Calculated properties

| Compound | Symmetry | System | Theory | Remark | Result |
|---|---|---|---|---|---|
| In4AsP3 | P-43m | interstitial Ni, an ordered alloy | HSE06 | a lower state may be missing; this method missed its lab check | highest stable charge 1 e; lowest stable charge 0.00 e |
| polar orthorhombic hafnium oxide | Pca2_1 | zirconium-fluorine pair (Zr_Hf–F_O), charge 0, spin 1/2, on the O site with 3 Hf at a mean 2.10 Å, about C1 symmetry, nucleus: Zr with 6 O at 2.10 to 2.38 Å and 1 F at 2.21 Å, part of the defect and with the most spin | HSE06 | not checked against measurements; the electron may be partly the host's own | quadrupole coupling eQVzz/h of ⁹¹Zr 25.5 MHz; field-gradient asymmetry η 0.33 |
| amorphous oxide of Ga and Zn in the atomic ratio 5:1 | - | Ga atom (bonded to 5 O; 3.96 Å from the defect) at interstitial H (charge +1; as a hydroxyl; nearest metals Ga at 2.4 Å, Ga at 2.5 Å, Ga at 2.7 Å, Ga at 3.1 Å and Ga at 3.4 Å) | LAK on r2SCAN geometries | such values missed their lab check; a learned potential made the glass; includes a lasting rearrangement of the glass | quadrupole coupling C_Q of ⁷¹Ga 18.0 MHz |
| amorphous oxide of In and Zn in the atomic ratio 2:1 | - | In atom (bonded to 5 O; 3.77 Å from the defect) at an O vacancy (charge +2; the missing O was bonded to 2 In and 2 Zn; nearest metals Zn at 2.0 Å, In at 2.2 Å, Zn at 2.3 Å, In at 2.4 Å and In at 3.6 Å) | r2SCAN | not checked against measurements; a learned potential made the glass; includes a lasting rearrangement of the glass; without the cell's charged background, about 0.2 eV higher per unit of positive charge; with the core hole its sign may differ | initial-state In 1s binding-energy shift (relative to its element's mean in the defect-free film) 0.61 eV; initial-state In 1s binding-energy shift (relative to the same atom without the defect) 0.11 eV |
| the reaction Al(C2H5)2(Cp)* → Al(C2H5)(Cp)* + C2H5* on Al/Co-terminated CoAl(110) | - | - | harmonic transition-state theory on rev-vdW-DF2 | this method missed its lab check on barriers; an adsorbate's ring lies on the surface, and has nearly left its metal; the program warned about an electronic state | log10 of the forward rate constant in s⁻¹ (200 °C) 13.0; log10 of the forward rate constant in s⁻¹ (300 °C) 13.0; log10 of the forward rate constant in s⁻¹ (400 °C) 12.9; log10 of the backward rate constant in s⁻¹ (300 °C, per site at unit coverages) 9.1 |
| hafnium nitride | Fm-3m | palladium diffusion by exchange with a vacancy, substituting for Hf, as a complex with a vacant Hf site | RPBE on r2SCAN geometries | not checked against measurements | solute-vacancy binding energy (positive if they attract) 0.11 eV |
| free-standing (101) slab of tetragonal (P42/nmc) ZrO2 with 6 cation layers | - | indexed on a 3.6 × 3.6 × 5.2 Å cell, with 2 H2O taken up on each face, doped with 1 La for Zr and 1 interstitial H per 45 Å² cell, dopants in the second cation layer | r2SCAN+rVV10 | not checked against measurements; sensitive to the arrangement of H | change on doping in the vacuum-level step (face near the dopants minus far face) 0.04 eV |
| amorphous mixed oxide of indium, gallium and zinc in the atomic proportions 2:1:1 | - | Ga atom (bonded to 4 O; 3.25 Å from the defect) at an O vacancy with one H 3.1 Å away (charge -1; as H on metal; the missing O was bonded to 1 Ga and 2 Zn; the metals nearest to the vacant site are Zn at 1.6 Å, Ga at 1.6 Å, Zn at 2.2 Å, Zn at 2.6 Å and In at 3.3 Å) | LAK on r2SCAN geometries | such values missed their lab check; a learned potential made the glass; the structure isn't a minimum in HSE06; it may ionize in a larger cell; metals trap two of the electrons, and in HSE06 such forms are almost never as stable as charge +1; the sign means little, as η is near 1 | quadrupole coupling C_Q of ⁷¹Ga 9.8 MHz |
| Re monomer on bare AlN(10-10) | - | adsorbed without reacting with the surface | r2SCAN+rVV10 | this method missed its lab check | binding energy against the free atom (positive if bound) 2.72 eV |
| decomposition of surface-bound Si2Cl6 to surface-bound SiCl2SiCl3 and Cl on Si-terminated ZrSi2(021) (c < a < b) | - | - | rev-vdW-DF2 | this method missed its lab check; an adsorbed state has a lower form, perhaps behind a barrier; DFT didn't follow the whole path | activation barrier from the adsorbed reactant 0.19 eV |
| InAl3As4 | P-43m | erbium-on-aluminum substitution, ordered alloy, at the chemical-potential limit that minimizes the defect formation energy, μ_Er = -3.52 eV and μ_Al = -1.25 eV referenced to the elements | r2SCAN with HSE06 band edges | the guest's 4f shell is frozen; not checked against measurements | formation energy with Fermi level at valence band top (charge +1) 2.61 eV; formation energy with Fermi level at valence band top (charge 0) 1.77 eV; formation energy with Fermi level in mid gap 1.77 eV |
| protolytic elimination of HCl from BCl3 + CH3C(O)OH to form BCl2OC(CH3)(O) in the gas phase | - | - | ωB97X-D3(BJ) | - | activation entropy at 298 K and 1 bar (from separated reactants, singlet path) -169.0 J/(mol K); zero-point contribution to the activation enthalpy (from separated reactants, singlet path) -6.9 kJ/mol |
| silicon interfacial diffusion at the coincidence-lattice interface of Ru(0001) against N-terminated TiN(111) | - | 16:13 lattice match, 13.9° rotation, strains of 0.3% and 0.3% in TiN | r2SCAN | this method missed its lab check; an idealized interface | migration barrier of the pair of substitutional Si and a vacancy on Ru sites (along [2-1-10]) 2.22 eV; migration barrier of the pair of substitutional Si and a vacancy on Ru sites (along [01-10]) 2.22 eV |
| α-quartz silica | - | zirconium-sulfur pair (Zr_Si–S_O), total spin moment of 0 μB in the +2 charge state and 1 μB in the +1 charge state, with a metastable structure in the +2 charge state | DD-r2SCAN | it has rearranged away from the named sites | transition level above valence band (+2/+1) 2.23 eV; transition level below conduction band (+2/+1) 8.35 eV |
| the product complex of the gas-phase ligand exchange Hf(N(CH3)2)4 + Al(CH3)2Cl → Hf(N(CH3)2)3Cl + Al(N(CH3)2)(CH3)2 | - | singlet | r2SCAN-D4//ωB97X-D3(BJ) | not checked against measurements | enthalpy at 298 K relative to the separated reactants -206.5 kJ/mol |
| Ru(cyclo[CH2CHCHCHCHCH])/RuAl(110) (mixed Al/Ru termination) | - | - | r2SCAN+rVV10//rev-vdW-DF2 | the same calculation in rev-vdW-DF2 missed its lab check; an adsorbate's ring lies on the surface, and has nearly left its metal; the slab's lower magnetic state isn't used | formation energy (against Ru(s), CH4(g) and H2(g)) 6.39 eV |
| C2H5(ad) on an Ir(111) slab preloaded with 3.1 acac ligands per nm² | - | 1.61 nm² cell, acac: acetylacetonate | rev-vdW-DF2 | the layer rearranges into a higher form than its reference, and a lower one may exist; the layer has a lower arrangement that the search missed; the search may have missed a lower arrangement of the layer | shortest bond from adsorbate C to surface Ir 2.12 Å; longest C-H bond length within the adsorbate 1.11 Å; C-C bond length within the adsorbate 1.52 Å |
| tungsten carbide | P-6m2 | chlorine interstitial migration, ground state Cl_C with the C atom pushed out, fast axis, weakly anisotropic, p(Cl2) = 1 bar, infinite dilution, compound formation suppressed | RPBE + harmonic transition-state theory on rescaled r2SCAN geometries and vibrations | not checked against measurements; the small cell strains the interstitial, raising its energy; the small cell strains the saddle, raising its energy; a lower path may have been missed | log10 of the permeability in atoms/(m s) (100 °C) -162.3; log10 of the permeability in atoms/(m s) (400 °C) -82.1; log10 of the permeability in atoms/(m s) (800 °C) -44.8 |
| Y atom inserted into amorphous W36Si14N50 | - | geometry-optimized from the largest cavities, site average | r2SCAN | not checked against measurements; a learned potential made the glass; an estimate, as the glass settled further at some sites | solution energy (against bulk Y) -2.99 eV |
| amorphous Ru37Ta37N26 with one Ru atom replaced by Be | - | mean across local environments, one per site | r2SCAN | not checked against measurements; a learned potential made the glass; only 1 site gave a value; sites were chosen for an easy hop of the host's atom | binding energy to a neighbouring Ru vacancy (positive if they attract) 0.49 eV; activation energy of the vacancy hop relative to Ru's own (barrier difference less binding) -1.31 eV |
| an N dangling bond (backed by two Si) near the interface of Si3N4 on Si(001) | - | 3.3 Å into the amorphous Si3N4 from interface 2 | r2SCAN | one site in one model; shallow levels aren't counted | stable charge across the gap of Si -1 e |
| amorphous oxide of In and Ga in the atomic ratio 1:1 | - | Ga atom (bonded to 4 O; to 5 O without the defect; 2.94 Å from the defect) at an O vacancy (charge +2; the missing O was bonded to 1 In and 2 Ga; nearest metals Ga at 1.7 Å, Ga at 1.8 Å, In at 2.1 Å, Ga at 2.9 Å and Ga at 3.2 Å) | HSE06 on r2SCAN geometries | such values missed their lab check; a learned potential made the glass; includes a lasting rearrangement of the glass | quadrupole coupling C_Q of ⁷¹Ga 15.7 MHz |
| gaseous NbPhF4 | - | name: tetrafluoro(phenyl)niobium | binary-encounter-Bethe (BEB) theory on G0W0 levels//ωB97X-D3(BJ) | not checked against measurements | peak total electron-impact ionization cross section 21.8 Å²; electron energy at the peak of the ionization cross section 88 eV |
| OH-terminated monoclinic ZrO2(001) (7.5 bridging OH nm⁻²) | - | gain peak (mostly the umbrella of CH3 bonded to Si) in the infrared difference spectrum (after less before, reacting groups only, field normal to the surface, 20 cm-1 line width) of the step O-H* + SiMe3(NMe2) → O-SiMe3* + HNMe2, computational cell 1.1 nm² in area | r2SCAN+rVV10 | not checked against measurements; the product may have lower forms | infrared intensity gained (per cell, as that of one line of the same height) 18 km/mol |